Simulation summary

Q: What does r2SCAN give for K2GeTe3O12 [R-3m]?
A: The enthalpy of formation is -1.42 eV/atom.

Task: estimate the r2SCAN+U result for rhombohedral Zn2FeAlTi2(PO4)6 [R3, no. 146].
Answer: bulk modulus K 149 GPa

Q: What does r2SCAN give for Gd3AlO6 [Cmc21]?
A: The average volume per atom is 13.6 Å3/atom.

Task: estimate the r2SCAN result for orthorhombic Zr3TiO8 [Fmm2, no. 42].
Answer: total magnetic moment per atom 0.00 μB/atom

Q: What does r2SCAN+rVV10, against HSE06's band edges give for the point defect Sb_Te in tetragonal Zn2TeSe [P-4m2, no. 115]?
A: The acceptor energy level EA measured from the top of the valence band is 0.66 eV and the energy separation between the deepest defect level and the nearest band edge is 0.66 eV.

Task: estimate the r2SCAN result for Mg4GaAl3Cr4S16 [P2/m].
Answer: total magnetic moment per atom 0.00 μB/atom

Q: What does HSE06 give for orthorhombic vanadium monoxide (VO) [Pmmn, no. 59]?
A: The bulk modulus K at the HSE06 level is 181 GPa, the shear modulus (HSE06) is 104 GPa and the HSE06 Young's modulus is 262 GPa.

Task: estimate the derived from HSE06, and from the study of self-trapping (r2SCAN, with the carrier's self-interaction removed), with any spin-orbit correction result for trigonal TlTiSbO6 [P312, no. 149].
Answer: calculated band gap (including any spin-orbit correction) minus the self-trapped hole level depth 1.44 eV

Task: estimate the r2SCAN+rVV10 result for tetragonal NaAgBi [P4/nmm, no. 129].
Answer: total magnetic moment per atom 0.00 μB/atom

Q: What does r2SCAN+rVV10 give for a (11-23)-oriented rhombohedral Cu5Ge surface [R32, no. 155]?
A: The surface energy γ is 1.60 J/m^2.

Q: What does r2SCAN give for tetragonal Pd5Au2Sb [I4/mmm, no. 139]?
A: The total magnetic moment per atom is 0.00 μB/atom.

Task: estimate the PBEsol result for a (301)-oriented tetragonal Y2MgGe2 surface [P4/mbm, no. 127].
Answer: surface energy γ 1.37 J/m^2